compound; space group; case; functional; remark; result
Ni2PdPt; Cm; ISPIN = 1; LAK; -; "density of states within about 0.2 eV of the Fermi level 2.011 states/eV per atom; mean Fermi velocity 2.084 10⁵ m/s"
Si2CGe; P3m1; uniaxial strain ε = +1.6% along [11-20]; DFT-LDA; -; density of states within about 0.2 eV of the Fermi level 0.174 states/eV per atom
InLaSb; I4_1md; pressure: 1.5 GPa; LDA+SOC; -; density of states within about 0.2 eV of the Fermi level 0.436 states/eV per atom
NiCo2Pd3Si3; Pm; -; DFT (PBEsol); -; "density of states within about 0.2 eV of the Fermi level 0.678 states/eV per atom; spin polarisation near the Fermi level -22.78 %; largest spin moment on one atom 0.497 μB"
NdGeSi; Imma; -4.5% biaxial strain in the (001) plane; DFT (PBE); doubtful; "density of states within about 0.2 eV of the Fermi level 1.223 states/eV per atom; spin polarisation near the Fermi level 65.46 %; energy relative to the unstrained cell 17.86 meV/atom"
ZrTa2TiSi4; Pmmm; at 3 GPa; DFT (PBEsol); -; density of states within about 0.2 eV of the Fermi level 0.480 states/eV per atom
MoV3O6; R3; +1.6% equibiaxial strain in (0001); DFT (r2SCAN); doubtful; "density of states within about 0.2 eV of the Fermi level 0.455 states/eV per atom; spin polarisation near the Fermi level 96.56 %; largest spin moment on one atom 1.980 μB; energy relative to the unstrained cell 3.084 meV/atom; mean in-plane stress, positive in tension 3.541 GPa"
Ni3Pd2PtSi3; Amm2; +2.25% [010]/[001] shear strain; r2SCAN+rVV10; -; density of states within about 0.2 eV of the Fermi level 0.238 states/eV per atom
Mo5Nb2; Fmmm; uniaxial strain ε = -2% along [100]; DFT (PBE); -; density of states within about 0.2 eV of the Fermi level 0.527 states/eV per atom
TaWSe3Te; P3m1; uniaxial strain ε = -1.6% along [11-20]; optB86b-vdW; -; density of states within about 0.2 eV of the Fermi level 0.652 states/eV per atom
Au3Co3Fe2; Pmmm; pressure: 16 GPa; DFT (PBEsol); -; "density of states within about 0.2 eV of the Fermi level 0.790 states/eV per atom; spin polarisation near the Fermi level -61.83 %; largest spin moment on one atom 2.835 μB"
Sn2SbTaO6; P4/mmm; pressure: 8 GPa; DFT (PBE); -; density of states within about 0.2 eV of the Fermi level 0.238 states/eV per atom